DFT results

Crystal	Space group	Case	Functional	Remark	Result
triclinic Mo8Ti2Ge3Si3	#1	neutral Ge vacancy (next to 2 Ge and 8 Mo), cell size N_atoms = 32	PBEsol	doubtful: it relaxed to a cell whose proportions differ from the given one's by over 8%	density of states within about 0.4 eV of the Fermi level 0.577 states/eV per atom
monoclinic GaZnAu6	#12	neutral Au vacancy (next to 12 Au), cell size N_atoms = 32	HSE06	doubtful	density of states within about 0.4 eV of the Fermi level 0.216 states/eV per atom
tetragonal Al4CuCo3	#123	substitutional Ga on the Al site (13-fold site), substituted fraction x = 1/16	PBEsol	-	density of states within about 0.4 eV of the Fermi level 0.425 states/eV per atom
orthorhombic VZnScO4	#74	substitutional F on the O site (next to 2 Sc, 1 V and 1 Zn), substituted fraction x = 1/16	HSEsol	-	density of states within about 0.4 eV of the Fermi level 0.058 states/eV per atom; spin polarisation near the Fermi level 100 %; net spin moment of the cell 9 μB; largest spin moment on one atom 1.845 μB
tetragonal Ga3Ag5Sr2	#115	neutral Sr vacancy, cell size N_atoms = 30	BEEF-vdW	-	density of states within about 0.4 eV of the Fermi level 0.359 states/eV per atom
rhombohedral Sn3In5Au4	#160	substitutional Cd on the In site (site 1 of 5), x_Cd = 6.67%	PBEsol	-	density of states within about 0.4 eV of the Fermi level 0.366 states/eV per atom
tetragonal GaNi6W	#123	substitutional In on the Ga site, substituted fraction x = 1/4	PBEsol	-	density of states within about 0.4 eV of the Fermi level 0.732 states/eV per atom
orthorhombic SnZn5Y6	#71	-	HSE06	-	density of states within about 0.4 eV of the Fermi level 0.547 states/eV per atom
trigonal Ag3MgCa2	#164	-	BEEF-vdW	-	density of states within about 0.4 eV of the Fermi level 0.525 states/eV per atom
Y2Ni3TiGe4	C222	Si substituting for Ge (site 1 of 3), 1 in 12	rev-vdW-DF2	-	density of states within about 0.4 eV of the Fermi level 0.512 states/eV per atom
hexagonal Sn6Ta6La	#191	neutral Sn vacancy (site 3 of 3), cell size N_atoms = 26	BLYP	-	density of states within about 0.4 eV of the Fermi level 0.479 states/eV per atom
orthorhombic Sn4Cu3PdLa2	#21	substitutional Ga on the Sn site (site 2 of 3), substituted fraction x = 1/12	HSE06	-	density of states within about 0.4 eV of the Fermi level 0.361 states/eV per atom
tetragonal AlNiRuNb	#119	neutral Al antisite on the Ni site, cell size N_atoms = 32	r²SCAN	-	density of states within about 0.4 eV of the Fermi level 0.581 states/eV per atom
tetragonal BiPd9Hf2	#123	neutral Pd vacancy (site 3 of 4), cell size N_atoms = 24	HISS	-	density of states within about 0.4 eV of the Fermi level 0.310 states/eV per atom
tetragonal MoW2Nb3	#123	-	N12	-	density of states within about 0.4 eV of the Fermi level 0.734 states/eV per atom
Cu3AsS4	P-43m	Pb substituting for As, 1 in 4	r²SCAN	-	density of states within about 0.4 eV of the Fermi level 0.394 states/eV per atom